Computed values

DFT-r2SCAN predicts that dissolved Ag in Nb4N3 (I4/mmm) (rich limits set by the pure elements or spontaneous vacancies, ignoring other compounds) (remark: this method missed its lab check) has an activation energy for Nb-vacancy-mediated diffusion at equilibrium under Nb-rich conditions, referenced to the most stable site of 4.96 eV and an equilibrium activation energy Q for diffusion via Nb vacancies in the N-rich limit, measured from its lowest-energy site of 3.33 eV.
r²SCAN+rVV10 predicts that the band of the rock of CH3 bonded to Si (the highest in wavenumber of 3 such; 3 modes per cell) at the reacting site after the step S-H* + SiMe3(NMe2) → S-SiMe3* + HNMe2 on SH/H-terminated Ge(100)-(2×1) (one of each per dimer, all SH on the same side of the dimer row) (lateral cell size 1.3 nm²) (remark: not checked against measurements; the product may have lower forms) has an out-of-plane IR intensity per cell of 90 km/mol.
r²SCAN+rVV10 gives the band of the Ru-C stretch of CH bonded to two C and Ru (mixed with the Ru-C stretch of C bonded to three C and Ru; one mode per cell) at the reacting site after the step N-H* + Ru(EtCp)(dmpd) → N-Ru(EtCp)* + Hdmpd (dmpd = 2,4-dimethylpentadienyl) on β-Si₃N₄(0001) surface terminated with 6.0 NH₂ and 6.0 NH per nm² (lateral cell size 1.5 nm²) (remark: the product may have lower forms; less sure, as it couples to atoms that were held) a weight of the assigned motion in the band of 41 %.
DFT-r2SCAN gives Sn interstitial in a-MoN (atom relaxed after insertion at the largest voids, unweighted mean over sites) (remark: a learned potential made the glass) a net atomic charge of Sn at its resting site from Bader analysis of 0.59 e, a volume of the Bader basin of Sn at its resting site of 18.5 Å3, a magnetic moment of Sn at rest of 0 μB and a shortest interatomic distance from Sn after relaxation of 2.19 angstrom.